First-principles data

r²SCAN predicts that Co incorporated on the Si sublattice (6-fold site) in BaSi4O9 (space group P-6c2) (1 out of 8) has a cell length a of 6.570 angstrom, a c-axis lattice parameter of 9.564 angstrom, an average bond length at the dopant site (6 nearest neighbors) of 1.929 angstrom and a relative change in mean atomic volume of 3.862 %.
HSE gives Ta3Cr (space group P4/mmm) a density of states within about 0.4 eV of the Fermi energy of 0.950 states/eV per atom.
r2SCAN+SOC gives Cu substituting for Zn (9-fold site) in Ca3PtZn3 (space group P-1) (1 in 12) a density of states within about 0.4 eV of the Fermi energy of 0.550 states/eV per atom.
r2SCANh predicts that a neutral Ga monovacancy (site 1 of 4) in Ga4Se3S (space group Pmn21) (supercell size: 32 atoms) has a calculated largest spacing between adjacent energy levels near the Fermi level of 1.521 eV and a calculated E_gap (HOMO-LUMO) of 0.000 eV.
GGA-PBEsol gives a neutral Zr monovacancy (site 1 of 2) in MgZr6Sn (space group P-6m2) (24-atom cell, chemical potentials of the pure elements) a defect formation enthalpy ΔHf of 2.23 eV.
r²SCAN predicts that Sn substituting for Si in Hf3Si2 (space group P4/mbm) (1 in 12) has a density of states within about 0.4 eV of the Fermi energy of 0.618 states/eV per atom.
rev-vdW-DF2 predicts that InGaSe2 (space group P3m1) has a calculated largest spacing between adjacent energy levels near the Fermi level of 0.211 eV and a calculated E_gap (HOMO-LUMO) of 0.211 eV.
BLYP gives Ba2N2F (space group C2/c) a density of states within about 0.2 eV of the Fermi energy of 0.387 states/eV per atom.
TM gives the (001) surface of marrite (AgPbAsS3) (thickness t = 10.8 Å) a calculated electronic band gap of 1.73 eV.
r2SCAN+D3(BJ) gives NbVS5 (space group P21/m) a density of states within about 0.4 eV of the Fermi energy of 0.378 states/eV per atom.
r²SCAN predicts that Co2Al5(11-20) surface (space group R-3m) (thickness t = 6.9 Å) (remark: doubtful) has an electron work function of 4.24 eV.
GGA-PBEsol gives La4SbSe2S(110) surface (space group Imma) (thickness t = 9.1 Å) a surface energy per unit area of 0.54 J m-2.